## silanol-terminated α-quartz SiO2(0001) slab (geminal SiOH: 9.7 nm⁻²), C atom (in C12H31N4W; bonded to 3 H and N; C-N 1.45 Å; one of 2 alike) of reacted W(NtBu)2(NMe2)2 (turned into C12H31N4W (with H from the slab, on O)), coverage 0.70 per nm²
PBEsol ΔSCF on r2SCAN+rVV10 geometries results
remark: its lab check passed, but had no case like this; other products may be lower
core-level C 1s binding energy (from the vacuum level of the adsorbate-free surface, calibrated to one measured line): 290.53 eV

## bare Ru(0001) surface, C atom (bonded to O and 2 C, and to Ru of the surface; C-O 1.39 Å, C-C 1.47 to 1.52 Å, C-surface Ru 2.19 Å) of intact adsorbed hexafluoroacetylacetone (enol), coverage 0.99 per nm²
r2SCAN ΔSCF on r2SCAN+rVV10 geometries results
remark: its lab check passed, but had no case like this
core-level C 1s binding energy (from the Fermi level, calibrated to one measured line): 285.23 eV